When the reaction O-WF5* + MeNH2 → O-WF4(NHMe)* + HF (co-reactant's ligand exchange; following O-H* + WF6 → O-WF5* + HF; the grafted W is bonded to one O of the surface) on (101)-oriented alpha-cristobalite SiO2 with a silanol number of 4.9 OH/nm2 (all single silanols) (calculated in a cell of 1.63 square nanometers) is calculated with r2SCAN+rVV10 (remark: this method missed its lab check on barriers; a higher saddle may lie on the way), the activation barrier (from the adsorbed state) is 1.00 eV, the transition-state energy (relative to the separated reactants) is -0.10 eV, the reverse barrier (from an intermediate) is 0.94 eV and the overall barrier (largest rise from any state to a later one, desorption included) is 1.12 eV.